Task: estimate the PBE result for Hf_{Sb} in hexagonal Ge₂Sb₂Te₅ (substitution level 1/8) (remark: doubtful: it includes the strain energy of another functional's geometry).
Answer: substitution energy E_sub -1.24 eV

Task: estimate the PBE+D3(BJ) result for a sheet of SnSb2Se2Te2 (space group R3m) (1 layer) (remark: doubtful).
Answer: E_vac − E_CBM 4.61 eV

Task: estimate the PBEsol result for B2NP (space group Cm).
Answer: lattice parameter a 15.03 Å, cell length b 2.869 Å and length of lattice vector c 4.776 Å

Q: What does PBEsol give for SnSi₅C₆ (space group Cm, monoclinic)?
A: The D_calc is 4.092 g/cm^3, the mean nearest-neighbour distance is 1.900 Å, the lattice parameter a is 10.49 Å, the cell length b is 3.159 Å, the length of lattice vector c is 8.964 Å and the cell angle beta (conventional cell) is 115.2 °.

Task: estimate the SevenNet-l3i5 (machine-learned potential) result for Al_{Co}⁰ in CoRuAl₂ intermetallic (space group Fm3̄m, cubic) (supercell size: 32 atoms, reference: pure elements).
Answer: E_form 0.74 eV

Task: estimate the r2SCAN+D3(BJ) result for a 2D form of Mo₂S₃Se (space group P2₁/m, monoclinic) (1-layer slab) (remark: doubtful).
Answer: ionization energy 6.17 eV

Task: estimate the PBEsol result for a thin (101̄0)-oriented layer of gallium aluminum nitride (GaAl₅N₆) (film thickness ca. 9 Å, Miller–Bravais indices {11-20} in the hexagonal parent, In substitution at the outermost Al positions).
Answer: E_vac − E_CBM 4.01 eV

Task: estimate the PBEsol result for V_{Zn}⁰ in indium gallium zinc oxide (InGaZnO₄) (space group R3m, rhombohedral) (supercell size: 28 atoms).
Answer: average outward movement of the atoms coordinating the defect site 0.155 Å and largest displacement of a host atom 0.181 Å